Simulation summary

With r²SCAN, we obtain for tetragonal CuNiIO₆ (P4₂nm) an electronic density of states N(EF) with SO coupling of 0.04 per eV per atom.